non-crystalline In–Ga–Zn oxide with [In]:[Ga]:[Zn] = 2:3:1, O atom (bonded to 1 In and 2 Ga at 1.86 to 2.30 Å), undefected host, quenched structure no. 5 by r2SCAN with semicore states (remark: such values missed their lab check; a learned potential made the glass) → quadrupole coupling C_Q of ¹⁷O 5.84 MHz
amorphous Ga-Zn oxide (Ga:Zn = 2:1), O atom (bonded to 2 Ga and 1 Zn; 3.90 Å from the defect) at interstitial H (charge -1; as H on metal; nearest metals Ga at 1.7 Å, Zn at 1.8 Å, Ga at 2.2 Å, Zn at 3.0 Å and Ga at 3.1 Å) by LAK on r2SCAN geometries (remark: such values missed their lab check; a learned potential made the glass; usually not the lowest form at this charge; the sign means little, as η is near 1) → quadrupole coupling C_Q of ¹⁷O -4.39 MHz
non-crystalline In–Ga–Zn oxide with [In]:[Ga]:[Zn] = 1:4:1, O atom (bonded to 1 In and 2 Ga at 1.81 to 2.09 Å), undefected host, quenched structure no. 8 by LAK on r2SCAN geometries (remark: such values missed their lab check; a learned potential made the glass) → quadrupole coupling C_Q of ¹⁷O 4.23 MHz
non-crystalline In–Ga–Zn oxide with [In]:[Ga]:[Zn] = 1:3:6, O atom (bonded to 1 In, 1 Ga and 1 Zn at 1.82 to 2.03 Å), undefected host, quenched structure no. 7 by r2SCAN with semicore states (remark: such values missed their lab check; a learned potential made the glass) → quadrupole coupling C_Q of ¹⁷O 4.64 MHz
amorphous In-Zn oxide (In:Zn = 1:5), O atom (bonded to 3 In and 1 Zn; 3.11 Å from the defect) at an O vacancy (charge +2; the missing O was bonded to 2 In and 2 Zn; nearest metals In at 2.4 Å, In at 2.5 Å, Zn at 2.6 Å, Zn at 2.6 Å and Zn at 3.4 Å) by HSE06 on r2SCAN geometries (remark: such values missed their lab check; a learned potential made the glass; the sign means little, as η is near 1) → quadrupole coupling C_Q of ¹⁷O 2.59 MHz
amorphous indium-gallium oxide (3:1 In:Ga), O atom (bonded to 2 In and 1 Ga at 1.88 to 2.14 Å), undefected host, quenched structure no. 6 by r2SCAN with semicore states (remark: such values missed their lab check; a learned potential made the glass) → quadrupole coupling C_Q of ¹⁷O 4.62 MHz
amorphous Ga-Zn oxide (Ga:Zn = 1:5), O atom (bonded to 4 Zn at 1.93 to 1.96 Å), defect-free, quenched sample 6 by r2SCAN with semicore states (remark: such values missed their lab check; a learned potential made the glass; the sign means little, as η is near 1) → quadrupole coupling C_Q of ¹⁷O 1.41 MHz
amorphous indium-gallium oxide (1:5 In:Ga), O atom (bonded to 1 In and 3 Ga; 3.65 Å from the defect) at interstitial H (charge -1; as a hydroxyl; nearest metals Ga at 2.6 Å, In at 2.7 Å, Ga at 2.8 Å, Ga at 2.9 Å and Ga at 3.2 Å) by r²SCAN (remark: such values missed their lab check; a learned potential made the glass; metals trap two of the electrons, and in HSE06 such forms are almost never as stable as charge +1; includes a lasting rearrangement of the glass) → quadrupole coupling C_Q of ¹⁷O 0.89 MHz, field-gradient asymmetry η 0.42
non-crystalline In–Ga–Zn oxide with [In]:[Ga]:[Zn] = 3:2:1, O atom (bonded to 1 In, 1 Ga and 1 Zn; 3.96 Å from the defect) at interstitial H (charge +1; as a hydroxyl; nearest metals Zn at 2.3 Å, Ga at 2.4 Å, In at 2.6 Å, Ga at 3.0 Å and In at 3.0 Å) by r²SCAN (remark: such values missed their lab check; a learned potential made the glass; the sign means little, as η is near 1) → quadrupole coupling C_Q of ¹⁷O -3.88 MHz, field-gradient asymmetry η 0.97
amorphous indium-zinc oxide (2:1 In:Zn), O atom (bonded to 3 In and 1 Zn; 2.73 Å from the defect) at an O vacancy holding two H (charge +2; as one H on metal and a hydroxyl; the missing O was bonded to 4 In; nearest metals In at 1.9 Å, In at 2.4 Å, In at 2.5 Å, In at 2.9 Å and Zn at 3.5 Å) by HSE06 on r2SCAN geometries (remark: such values missed their lab check; a learned potential made the glass) → quadrupole coupling C_Q of ¹⁷O -2.10 MHz
non-crystalline In–Ga–Zn oxide with [In]:[Ga]:[Zn] = 1:1:2, O atom (bonded to 2 In and 1 Ga; 2.72 Å from the defect) at an O vacancy with one H 3.1 Å away (charge -1; as H on metal; the missing O was bonded to 2 Ga and 1 Zn; the metals nearest to the vacant site are In at 1.8 Å, Zn at 2.1 Å, Ga at 2.7 Å, In at 3.0 Å and Ga at 3.1 Å) by HSE06 on r2SCAN geometries (remark: such values missed their lab check; a learned potential made the glass; it may ionize in a larger cell; metals trap two of the electrons, and in HSE06 such forms are almost never as stable as charge +1) → quadrupole coupling C_Q of ¹⁷O 4.89 MHz
non-crystalline In–Ga–Zn oxide with [In]:[Ga]:[Zn] = 4:1:1, O atom (bonded to 4 In; 3.71 Å from the defect) at interstitial H (charge -1; as H on metal; nearest metals In at 1.8 Å, In at 3.1 Å, In at 3.4 Å, In at 3.5 Å and In at 3.5 Å) by r²SCAN (remark: such values missed their lab check; a learned potential made the glass; usually not the lowest form at this charge) → quadrupole coupling C_Q of ¹⁷O -3.41 MHz, field-gradient asymmetry η 0.56